Computed values

MACE-MPA-0 (machine-learned potential) predicts that rhombohedral CdMgS₆Zn₄ (space group #160) (biaxially strained by +1% in the (112̄0) plane) has a volume of 21.9 Å3/atom.